First-principles data

## rhombohedral LiNbO₃ in R3c, rhombohedral, +3% (112̄0) biaxial strain
DFT (PBEsol) results
cell length a: 5.226 Å
lattice parameter c: 14.23 Å
density ρ: 4.487 g/cc
average nearest-neighbor distance ⟨dNN⟩: 1.913 Å
smallest first-neighbour distance of niobium: 1.863 Å
distance from niobium to the furthest atom in its first coordination sphere: 2.216 Å
measured: unstrained LiNbO3 (R3c): density 4700 kg/m³ (single crystal, trigonal 3m); unstrained LiNbO3 (trigonal, R3c): a = 5.148 Å (single crystal)